Computed values

## amorphous In-Ga-Zn oxide (In:Ga:Zn = 3:2:1), O atom (bonded to 4 In at 2.08 to 2.18 Å), defect-free, quenched sample 8
LAK on r2SCAN geometries results
remark: such values missed their lab check; a learned potential made the glass
quadrupole coupling C_Q of ¹⁷O: -1.84 MHz

## aqueous reaction of HCl with GeF$_3$-NH$_2$ (a model cluster for the oxidised surface of germanium nitride) that breaks the Ge–N bond, 3 additional explicit water molecules, 1 M preassociated etchant, alternative associative pathway, not the lowest path found
PBE0-D3(BJ)/SMD//B3LYP-D4 results
remark: this method missed its lab check
Gibbs energy barrier at 25 °C (largest rise from the reactants or any minimum reached first): 84.1 kJ/mol